Calculated properties

ferroelectric t-PbTiO₃(001) (P4mm) between (001)-oriented platinum plates with no voltage across them, ferroelectric thickness 17 cation layers, PbO terminal planes, -3% strain along both in-plane axes, fcc platinum contacts strained to match the film, ideally abrupt interfaces, one domain by TASK on r²SCAN+rVV10 geometries (remark: the same calculation in HSE06 missed its lab check) => electron barrier (interface that the polarization points away from) 2.05 eV, electron barrier (interface that the polarization points toward) 1.05 eV, hole barrier (interface that the polarization points away from) 0.55 eV, hole barrier (interface that the polarization points toward) 1.55 eV
a shorted capacitor of polar (Pca21) Hf0.5Zr0.5O2 (001) between W(110) electrodes, 8 cation planes thick, ordered alloy, at +2% biaxial strain, bcc W strained to fit the film, abrupt single-domain model, polarization counted from cubic fluorite by RPBE on r²SCAN+rVV10 geometries (remark: the same calculation in HSE06 missed its lab check) => electron barrier (interface that the polarization points away from) 1.34 eV, electron barrier (interface that the polarization points toward) 1.66 eV, hole barrier (interface that the polarization points away from) 2.76 eV, hole barrier (interface that the polarization points toward) 2.44 eV
shorted metal-ferroelectric-metal structure of Pca2_1 Hf₀.₅Zr₀.₅O₂(001) with Mo(110) as top and bottom electrodes, 8 cation planes thick, ordered alloy, bcc Mo strained to fit the film, abrupt single-domain model, polarization counted from cubic fluorite, with Ti in place of all the outermost cations at its top interface, polarized away from the top interface by LDA on r²SCAN+rVV10 geometries (remark: the same calculation in HSE06 missed its lab check) => electron barrier (interface that the polarization points away from) 1.06 eV, electron barrier (interface that the polarization points toward) 1.21 eV, hole barrier (interface that the polarization points away from) 2.93 eV, hole barrier (interface that the polarization points toward) 2.78 eV
a shorted capacitor of tetragonal (P4mm) BaTiO3 (001) between RuO2-ended SrRuO3(001) electrodes, 17 cation planes thick, ending in BaO, cubic perovskite SrRuO3 strained to fit the film, abrupt single-domain model, with Pb in place of all the outermost cations at its top interface, polarized away from the top interface by TASK on r²SCAN+rVV10 geometries (remark: the same calculation in HSE06 missed its lab check; a band edge is near the Fermi level in r2SCAN+rVV10, so carriers may spill into the film) => electron barrier (interface that the polarization points away from) 1.14 eV, electron barrier (interface that the polarization points toward) 0.37 eV, hole barrier (interface that the polarization points away from) 1.46 eV, hole barrier (interface that the polarization points toward) 2.23 eV
a shorted capacitor of tetragonal (P4mm) BaTiO3 (001) between Pt(001) electrodes, 17 cation planes thick, ending in BaO, at -1% biaxial strain, fcc Pt strained to fit the film, abrupt single-domain model by r²SCAN+rVV10 (remark: the same calculation in HSE06 missed its lab check) => electron barrier (interface that the polarization points away from) 0.50 eV, electron barrier (interface that the polarization points toward) 0.96 eV, hole barrier (interface that the polarization points away from) 1.76 eV, hole barrier (interface that the polarization points toward) 1.30 eV
shorted thin-film capacitor of wurtzite-structured Al₀.₆₇Sc₀.₃₃N(0001) with Ti-terminated TiN(111) as top and bottom electrodes, film thickness 10 cation planes, less abundant cation ordered in zigzag chains, rock-salt-structured TiN strained in-plane to match the film, atomically sharp interfaces, single-domain state by HSE06 band edges on the r²SCAN+rVV10 line-up (remark: this method missed its lab check; the electrode is strained by up to 5.6%) => electron barrier (interface that the polarization points away from) 1.04 eV, electron barrier (interface that the polarization points toward) 2.13 eV, hole barrier (interface that the polarization points away from) 3.25 eV, hole barrier (interface that the polarization points toward) 2.16 eV
(0001)-oriented wurtzite Al₀.₆₇Sc₀.₃₃N between shorted (111)-oriented platinum electrodes, 8 cation planes thick, ordered alloy with zigzag chains of the rarer cation, fcc Pt strained to fit the film, abrupt single-domain model, with Al in place of all the outermost cations at its top interface, polarized toward the top interface by HSE06 band edges on the r²SCAN+rVV10 line-up (remark: this method missed its lab check) => electron barrier (interface that the polarization points away from) 2.08 eV, electron barrier (interface that the polarization points toward) 2.26 eV, hole barrier (interface that the polarization points away from) 2.07 eV, hole barrier (interface that the polarization points toward) 1.90 eV